According to HSE06 ΔSCF on r²SCAN geometries, an O atom (neighbours Ga at 1.84 Å (which has 4 O), Zn at 1.91 Å (3 O), Zn at 1.92 Å (4 O); 3.41 Å from the defect) at an O vacancy (charge +2; the missing O was bonded to 1 Ga and 3 Zn; nearest metals Zn at 2.3 Å, Zn at 2.8 Å, Zn at 3.3 Å, Zn at 3.3 Å and Zn at 3.6 Å) in a-Ga-Zn-O (cation ratio Ga:Zn = 1:2) (remark: not checked against measurements; a learned potential made the glass; includes a lasting rearrangement of the glass; without the cell's charged background, about 0.2 eV higher per unit of positive charge) has an O 1s chemical shift in binding energy, referenced to the average of all O sites in the defect-free film of 0.31 eV.
At the r²SCAN + one-dimensional multiphonon theory with HSE06 coupling level, interstitial H in h-BN (space group P63/mmc) (net spin 1 μB at charge 0 and 0 μB at charge -1) (remark: one charge is never the lowest (negative U); such values missed their lab check badly, and real capture can be far faster) shows an electron capture cross section by direct multiphonon emission at 300 K for the defect in charge state 0 of 9.4e-20 cm².
At the r²SCAN level, C on Si's site next to a vacancy of O in alpha-quartz SiO2 (space group P3221) (net spin 0 μB at charge 0 and 1 μB at charge -1, in a metastable form at charge 0) (remark: it has rearranged away from the named sites; such values missed their lab check) shows a FWHM at 0 K of the luminescence from hole capture by a centre of charge -1 of 0.66 eV.
According to r²SCAN ΔSCF on r²SCAN+rVV10 geometries, a C atom (bonded to 3 H and Al; one of 2 alike) of intact adsorbed AlMe2(OiPr) on TiN(111) with NH adsorbed at 100% of the lattice positions that the next N atoms would occupy (adsorbed at an areal density of 1.08/nm²) (remark: not checked against measurements; an idealized termination) has an initial-state part of the C 1s shift (relative to C bonded to 3 H and Al in gaseous AlMe2(OiPr), after adding the adsorbate-free surface's work function) of -1.68 eV.
At the HSE06 on r²SCAN geometries level, an O atom (bonded to 3 In and 1 Ga; to 2 In and 1 Ga without the defect; 3.50 Å from the defect) at an O vacancy (charge 0; the missing O was bonded to 4 In; nearest metals In at 1.8 Å, In at 2.1 Å, In at 2.2 Å, In at 2.8 Å and In at 3.5 Å) in a-In–Ga–Zn–O with cation ratio In:Ga:Zn = 4:1:1 (remark: such values missed their lab check; a learned potential made the glass; includes a lasting rearrangement of the glass) shows a nuclear quadrupole coupling constant C_Q of ¹⁷O of -1.04 MHz.
At the HSE06 level, F on O's site next to Y on Hf's site in HfZrO4 (space group Pc) (polar orthorhombic phase, Hf and Zr in alternate (001) planes, charge -1, spin 1/2, on the O site with 1 Hf and 2 Zr at a mean 2.11 Å, about C1 symmetry, nucleus: Hf with 7 O at 2.05 to 2.25 Å, 3.23 Å from the atom with the most spin) (remark: this charge is never the stable one) shows a Voronoi atomic spin population ρ of 0.086 electrons, a l = 1 component of the spin population in the atom's PAW sphere of 0.002 electrons and an integrated d spin density inside the atomic PAW sphere of 0.067 electrons.
According to HSE06 on r²SCAN geometries, an O atom (neighbours Ga at 1.88 Å (which has 4 O), Ga at 1.89 Å (5 O), Ga at 1.92 Å (4 O); 2.36 Å from the defect) at interstitial H (charge -1; as H on metal; nearest metals Ga at 1.7 Å, Ga at 2.0 Å, In at 3.1 Å, In at 3.1 Å and In at 3.3 Å) in a-In-Ga-O (cation ratio In:Ga = 1:1) (remark: such values missed their lab check; a learned potential made the glass; usually not the lowest form at this charge) has a nuclear quadrupole coupling constant C_Q of ¹⁷O of 4.73 MHz and an EFG tensor asymmetry of 0.31.
At the harmonic transition-state theory on optB88-vdW//rev-vdW-DF2 level, the reaction SiH$_{3}$Cl* → SiH$_{3}$* + Cl* on Ru/Si-terminated CsCl-type RuSi(110) precovered with 13.4 O per nm² (lateral cell area: 0.97 nm²) (remark: the same calculation in rev-vdW-DF2 missed its lab check on clean surfaces' barriers; the surface itself rearranges; the layer rearranges into a lower form than its reference; it may split as it lands; the layer has a lower arrangement that the search missed; the barrier may be too high, as the path starts above the reactants' lowest state; counts from the reactant's rearranged layer; the top may be too high, as its layer is in a higher form than the reactant's; may include a further rebuilding of the surface) shows a log₁₀ of the forward rate constant k$_{f}$ (s⁻¹) at 200 °C of -18.4, a log₁₀ of the forward rate constant k$_{f}$ (s⁻¹) at 300 °C of -13.2 and a log₁₀ of the forward rate constant k$_{f}$ (s⁻¹) at 400 °C of -9.5.